* clean Co(0001), C atom (bonded to 3 H and Si; one of 3 alike) of intact adsorbed SiMe3Cl, coverage 1.19 per nm²: RPBE ΔSCF on r2SCAN+rVV10 geometries (remark: not checked against measurements; at best metastable, as a reacted form is lower; the hole is probably overscreened in this small cell) C 1s CLS (reference: C bonded to 3 H and Si in gaseous SiMe3Cl, adsorbate-free surface WF added) -0.90 eV
* bare Si(100), with buckled dimers (p(2×2)), C atom (bonded to 3 H and O; one of 4 alike) of intact adsorbed Ti(OMe)4, coverage 0.85 per nm²: PBEsol ΔSCF on r2SCAN+rVV10 geometries (remark: not checked against measurements; less sure, as electrons probably drifted into a level that the hole pulls down) core-level C 1s binding-energy shift (relative to C bonded to 3 H and O in gaseous Ti(OMe)4) -0.15 eV
* amorphous SiO2 with 4.1 OH per nm², C atom (in C2H8N, which has no bond to the surface; bonded to 3 H and N; one of 2 alike) of reacted HNMe2 (turned into C2H8N (with H from the slab, with no bond to the surface)), coverage 0.69 per nm²: r2SCAN ΔSCF on r2SCAN+rVV10 geometries (remark: not checked against measurements; one small patch, and a learned potential made the glass; the surface is metastable, as it has a lower form; other products may be lower) core-level C 1s binding-energy shift (relative to C bonded to 3 H and N in gaseous HNMe2) 0.80 eV, initial-state part of the C 1s shift (relative to C bonded to 3 H and N in gaseous HNMe2) 1.55 eV, final-state (screening) part of the C 1s shift (relative to C bonded to 3 H and N in gaseous HNMe2) -0.75 eV
* (110) surface of molybdenum with a 2×1 superstructure of oxygen in threefold hollows at half-monolayer coverage, C atom (bonded to O and 2 C, and to Mo of the surface) of intact adsorbed hexafluoroacetylacetone (enol), coverage 0.89 per nm²: PBEsol ΔSCF on r2SCAN+rVV10 geometries (remark: not checked against measurements; at best metastable, as a reacted form is lower) core-level C 1s binding-energy shift (relative to C bonded to O and 2 C in gaseous Hhfac, 1.31, 1.36 and 1.52 Å from its heavy neighbours, after adding the adsorbate-free surface's work function) -3.21 eV